Simulation summary

ωB97M-V//r²SCAN+rVV10 predicts that the reaction O-H* + HfCl4 → O-HfCl3* + HCl at a full inhibitor layer of aniline (bound by aniline + OH* → C6H6N* + H2O; 4.2 per nm²) on OH-terminated amorphous HfO2 (6.7 OH nm⁻²) (cell footprint 1.19 nm²) (remark: not checked against measurements; one patch of a glass that a learned potential made) has a ΔE‡ relative to the separated reactants of 0.26 eV, an activation energy from the adsorbed state of 0.95 eV, a transition-state energy difference between the inhibited and uninhibited surfaces (inhibited − uninhibited, each at its best site) of 1.86 eV, a ΔEr for forming the adsorbed products from the non-interacting reactants of -1.05 eV and a reaction energy from the separated reactants to the separated products of -0.79 eV.

transition-state theory with Eckart tunneling on CCSD(T)//ωB97X-D3(BJ) (ωB97X-V for some structures) predicts that the gas-phase silylation MoOF4 + SiH4 → MoO(SiH3)F3 + HF (remark: not checked against measurements; its basis overbinds saddles with such heavy atoms, so the barrier is probably too low) has a log₁₀ of the rate coefficient in cm³ molecule⁻¹ s⁻¹ at 100 °C in the high-pressure limit of -38.0, a log₁₀ of the rate coefficient in cm³ molecule⁻¹ s⁻¹ at 200 °C in the high-pressure limit of -32.7, a log₁₀ of the rate coefficient in cm³ molecule⁻¹ s⁻¹ at 300 °C in the high-pressure limit of -29.1 and a log₁₀ of the rate coefficient in cm³ molecule⁻¹ s⁻¹ at 400 °C in the high-pressure limit of -26.6.

rev-vdW-DF2 gives the reaction 2 Al(CH3CH(CH2)CH3)3(g) + Ni(acac)2(g) → Ni(s) + 2 Al(CH3CH(CH2)CH3)2(acac)(g) + 2 CH3C(CH2)CH3(g) + H2(g) (acac: acetylacetonate) (remark: this method missed its lab check, putting depositions too far uphill) a reaction energy without zero-point or thermal corrections of -3.08 eV, a Gibbs free energy of reaction at 200 °C and 1 bar partial pressure of each gas of -4.65 eV, a Gibbs free energy of reaction at 300 °C and 1 bar partial pressure of each gas of -4.92 eV and a Gibbs free energy of reaction at 400 °C and 1 bar partial pressure of each gas of -5.20 eV.

LDA on r²SCAN geometries gives the antiphase boundary on (110) in RuTi [Pm-3m] (with a shift of 1/2[1-11]) (remark: the same calculation in r2SCAN missed its lab check) a fault energy per unit area of 1324 mJ/m².

HISS + transition-state theory with a kT/h prefactor predicts that a Si dangling bond (backed by two O and one Ge) near the interface of SiO2 on Ge(001) (1.1 Å into the amorphous SiO2 from interface 2, total charge +1, reaction: Si-H + H on an anion → bare Si + H2) (remark: one path at one site in one model; the bonds that change differ from those named; the same calculation in HSE06 missed its lab check) has a log10 of the ZPE-corrected reverse rate constant in s⁻¹ at 125 °C of -4.0 and a log10 of the ZPE-corrected reverse rate constant in s⁻¹ at 400 °C of 3.2.

ωB97M-V//ωB97X-D3(BJ) predicts that the gas-phase DI channel e⁻ + RhOCl → 2e⁻ + RhCl⁺ + O (remark: not checked against measurements; unsure, as CCSD(T) disagrees) has a minimum energy thermochemically required for the reaction at 0 K of 12.55 eV.

DD-PBE0 gives a peroxy linkage formed by self-trapped holes (charge state +2) in an amorphous oxide of In and Zn in the atomic ratio 1:5 (on atoms within a few Å of an O site at the top of the valence band, originally bonded to Zn at 1.90 Å, Zn at 1.98 Å, Zn at 1.98 Å, Zn at 2.18 Å, Zn at 2.29 Å) (remark: a learned potential made the glass; not checked against measurements, and a related check on crystals missed; one site in one model) a (2+/0) CTL below the CBM of 1.68 eV and a (2+/0) CTL above the VBM of 0.99 eV.

r²SCAN+rVV10 predicts that the reaction Si-N + H2O → Si-OH + H-N of one molecule with one Si-N bond in silicon-rich hydrogenated amorphous silicon nitride (SiN:H) with 13% H (modelled as Si52N56H16) (at one 1.75 Å bond picked for a low transition state, with the attacked Si bonded to 3 N and 1 Si, and the leaving N to 1 H and 2 Si at angles of 109° and 123° to the bond, with the molecule beside it, before it reacts) (remark: the glass is a bond-switching model) has a Bader charge on the attacked Si atom of 2.69 e, a Bader charge on the leaving N atom of -1.97 e, an AIM charge on the oxygen atom from the reactant molecule of -1.24 e and a net Bader charge on the transferring H of 0.60 e.

optB88-vdW//rev-vdW-DF2 gives the reaction Ir(C2H4)2(acac)(g) + 0.05072 (CH3)3CNH2(g) → Ir(s) + 19/23 Hacac(g) + 0.2246 CH3CCH(g) + 2 C2H4(g) + 0.05072 HCN(g) + 8/23 CO(g) (Hacac: acetylacetone (enol), acac: acetylacetonate) (remark: this method missed its lab check, putting depositions too far uphill) a reaction energy without zero-point or thermal corrections of 0.71 eV, a Gibbs free energy of reaction at 200 °C and 1 bar partial pressure of each gas of -1.35 eV, a Gibbs free energy of reaction at 300 °C and 1 bar partial pressure of each gas of -1.74 eV and a Gibbs free energy of reaction at 400 °C and 1 bar partial pressure of each gas of -2.12 eV.

transition-state theory on r²SCAN+rVV10 gives HfCl4 adsorbed on a full inhibitor layer of acetic acid (bound by AcOH + OH* → C2H3O2* + H2O; 3.4 per nm²), less one molecule per cell, on amorphous SiO2 with 4.1 OH per nm² (1.45 nm² cell) (remark: not checked against measurements; one patch of a glass that a learned potential made; the slab has a lower form; with estimated vibrations) a kB T² d ln k_des/dT for molecular desorption at 250 °C of 1.26 eV, a log10 of the pre-exponential factor for molecular desorption in s⁻¹ at 250 °C of 17.7, a decadic logarithm of the molecular desorption rate constant in s⁻¹ at 150 °C of 2.7, a decadic logarithm of the molecular desorption rate constant in s⁻¹ at 250 °C of 5.5 and a decadic logarithm of the molecular desorption rate constant in s⁻¹ at 350 °C of 7.5.

r²SCAN+rVV10 gives an isolated slab with 6 metal-atom layers built from bulk ferroelectric Pca21 ZrO2 in the (100) orientation (polar axis along c, each face with 1 extra O in peroxide form per 26 Å² surface cell) (remark: not checked against measurements; it may have no barrier to the lower form; only metastable; the k-mesh can miss a band edge) an electron affinity E_vac − EC (bulk EC, avg. of both faces) of 3.30 eV.

RPBE on rescaled r²SCAN geometries predicts that an excess carbon atom in a-TiSi (averaged over cells, excluding ZPE) (remark: not checked against measurements; a learned potential made the glass) has a solution energy at the most stable site (per atom, from diamond) of -0.65 eV.

DFT-r2SCAN predicts that defect complex of an oxygen vacancy and an added hydrogen atom near the a-SiO2/a-InGaZnO4 heterointerface (within non-crystalline InGaZnO4, 2.2 Å from interface no. 1) (remark: one site in one model; a lower structure may be missing; the passivant doesn't stay bonded at the defect; includes a wider rearrangement of the stack; its depth differs with its charge; not checked against measurements) has a binding energy of H relative to a free H atom (positive if bound), charge state +2 before and after binding of 2.09 eV, an Eb(H) at EF = EV of a-InGaZnO4 (vs. free H atom, Eb > 0 means bound) of 4.86 eV, a detachment energy of hydrogen as a free atom when the Fermi level lies at midgap of amorphous InGaZnO4 of 4.11 eV and a H binding energy with EF at the conduction band edge of a-InGaZnO4 (free-atom reference, positive = bound) of 3.35 eV.

r²SCAN on HSE06 geometries predicts that Ga on Ti's site in rutile TiO2 [P42/mnm] (charge 0, spin 1/2, about C1 symmetry, nucleus: O with 3 Ti at 1.92 to 2.01 Å, 2.74 Å from the atom with the most spin, mean of 2 alike) has a ¹⁷O quadrupolar coupling constant CQ of 1.32 MHz and an atomic spin population (Voronoi partitioning) of 0.026 electrons.

HSE06-D3(BJ)//r²SCAN+rVV10 gives the reaction Al(dmae)* + F* + Hdmae(g) → Al(dmae)2* + HF(g) (dmae = 2-dimethylaminoethoxide) at a top Al atom (originally bonded to 3 O and 3 F) on fluorinated α-Al2O3(0001), with 15.3 F per nm² (1.37 nm² cell) (remark: not checked against measurements; a state may be metastable) a reaction energy for uptake of the ligand of 0.41 eV.

ωB97M-V//ωB97X-D3(BJ) gives gaseous ZrCl4(NH3) (name: amminetetrachlorozirconium) (remark: not checked against measurements) a vertical ionization potential of 11.12 eV, an adiabatic IP of 10.02 eV, an electron affinity at the fixed neutral geometry of 0.81 eV, an adiabatic EA of 1.35 eV and a first VDE of the corresponding monoanion of 1.81 eV.